Simulation summary

Calculations on a free-standing 1.73 nm thick (100) film of NbAs (I41md) (10 atomic layers, 300 K, current along [010]) with DFT-r2SCAN (remark: not checked against measurements; magnetic here, unlike the bulk, perhaps spuriously; functionals differ widely on its moments) yield a ballistic conductance normalised to width of 3.15 G₀/nm, an area-normalized ballistic conductance of 0.141 ×10¹⁵ S/m², a ballistic conductance per unit area relative to bulk of 2.79, a conductivity ratio σ/σ_bulk assuming equal, constant relaxation times of 1.15 and a ratio of majority-spin to total ballistic conductance of 47 %.